First-principles data

Task: estimate the r²SCAN+rVV10 shifted to the HSE06 gap result for C14H10O10 (space group P-1).
Answer: zero-frequency electronic refractive index 1.98, high-frequency dielectric constant ε∞ 3.93, optical constant n at 589 nm 2.15, optical anisotropy Δn in the long-wavelength limit 0.701, birefringence at 589 nm 0.915 and Abbe no. 4.9

Q: What does r²SCAN+rVV10 shifted to the HSE06 gap give for AlTi4Te8 (space group F-43m)?
A: The zero-frequency electronic refractive index is 4.26, the high-frequency dielectric constant ε∞ is 18.1, the optical constant n at 589 nm is 3.39, the energy at which direct absorption first reaches 1 per micrometre is 0.59 eV, the computed onset energy in excess of the band gap Eg is 0.03 eV and the energy at which direct absorption first reaches 10 per micrometre is 0.80 eV.

Q: What does r²SCAN+rVV10 shifted to the HSE06 gap give for ReO2Cl3 (space group Pnnm)?
A: The zero-frequency electronic refractive index is 2.17, the high-frequency dielectric constant ε∞ is 4.72, the optical constant n at 589 nm is 2.31, the optical anisotropy Δn in the long-wavelength limit is 0.206, the birefringence at 589 nm is 0.280 and the Abbe no. is 9.8.

Q: What does r²SCAN+U shifted to the HSE06 gap give for Fr2KNiF6 (space group I4/mmm)?
A: The zero-frequency electronic refractive index is 1.59, the high-frequency dielectric constant ε∞ is 2.52, the optical constant n at 589 nm is 1.61, the optical anisotropy Δn in the long-wavelength limit is 0.059, the birefringence at 589 nm is 0.067 and the Abbe no. is 45.

Task: estimate the r²SCAN shifted to the HSE06 gap result for KYHg2F8 (space group Pmmm).
Answer: zero-frequency electronic refractive index 1.61, high-frequency dielectric constant ε∞ 2.61, optical constant n at 589 nm 1.63, optical anisotropy Δn in the long-wavelength limit 0.018, birefringence at 589 nm 0.019 and Abbe no. 46

Task: estimate the r²SCAN shifted to the HSE06 gap result for Cd2ZrSnO6 (space group R3).
Answer: zero-frequency electronic refractive index 2.04, high-frequency dielectric constant ε∞ 4.16, optical constant n at 589 nm 2.09, optical anisotropy Δn in the long-wavelength limit 0.045, birefringence at 589 nm 0.049 and Abbe no. 31

Q: What does r²SCAN+rVV10 shifted to the HSE06 gap give for Hg2ReO5(OH) (space group Cm)?
A: The zero-frequency electronic refractive index is 2.00, the high-frequency dielectric constant ε∞ is 4.02, the optical constant n at 589 nm is 2.06, the optical anisotropy Δn in the long-wavelength limit is 0.129, the birefringence at 589 nm is 0.137 and the Abbe no. is 25.

Task: estimate the r²SCAN+U shifted to the HSE06 gap result for MnSO4 (space group P-1).
Answer: zero-frequency electronic refractive index 1.64, high-frequency dielectric constant ε∞ 2.68, optical constant n at 589 nm 1.65, optical anisotropy Δn in the long-wavelength limit 0.034, birefringence at 589 nm 0.037 and Abbe no. 61

Q: What does r²SCAN shifted to the HSE06 gap give for BaLuSi4N7 (space group P6_3mc)?
A: The zero-frequency electronic refractive index is 2.16, the high-frequency dielectric constant ε∞ is 4.67, the optical constant n at 589 nm is 2.21, the optical anisotropy Δn in the long-wavelength limit is 0.009, the birefringence at 589 nm is 0.012 and the Abbe no. is 35.

Task: estimate the r²SCAN shifted to the HSE06 gap result for YbB4O7 (space group Pmn2_1).
Answer: zero-frequency electronic refractive index 1.73, high-frequency dielectric constant ε∞ 2.99, optical constant n at 589 nm 1.74, optical anisotropy Δn in the long-wavelength limit 0.006, birefringence at 589 nm 0.006 and Abbe no. 73

Task: estimate the r²SCAN shifted to the HSE06 gap result for KBe2AsH2 (space group Cmcm).
Answer: zero-frequency electronic refractive index 2.12, high-frequency dielectric constant ε∞ 4.51, optical constant n at 589 nm 2.22, optical anisotropy Δn in the long-wavelength limit 0.133, birefringence at 589 nm 0.166 and Abbe no. 16

Task: estimate the r²SCAN shifted to the HSE06 gap result for Tb3DyN4 (space group Pm-3m) (remark: 4f levels left out).
Answer: zero-frequency electronic refractive index 3.20, high-frequency dielectric constant ε∞ 10.2, optical constant n at 589 nm 2.87, energy at which direct absorption first reaches 1 per micrometre 1.06 eV, computed onset energy in excess of the band gap Eg 0.26 eV and energy at which direct absorption first reaches 10 per micrometre 1.21 eV